{"formula": "(1 1 1) Ni surface", "case": "10.0 Å film", "xc": "DFT-PBE", "magnetic moment [μB per atom]": 0.7}
{"formula": "β-CsCrCl₃", "xc": "DFT-PBEsol", "remark": "not the ground state", "magnetic moment [μB per atom]": 0.8}